First-principles data

Task: estimate the transition-state theory on r2SCAN+rVV10 (no better than guessing on published processes) result for the initial uptake of tetrakis(dimethylamido)hafnium after the inhibitor thiophene (100 Pa; a full layer wherever it stays) on pair of bare W(110) and, as its reference, amorphous HfO2 with 6.7 OH/nm² (precursor pressure of 10 Pa) (remark: this method missed its lab check on sticking probabilities; first steps on ideal surfaces, not a film's selectivity; one patch of a glass that a learned potential made; this approach missed its lab check on selectivity; uptake on W(110) is rough).
Answer: log10 of the W(110)/HfO2 uptake rate ratio at 150 °C -9.8, log10 of the W(110)/HfO2 uptake rate ratio at 250 °C -10.0 and log10 of the W(110)/HfO2 uptake rate ratio at 350 °C -10.1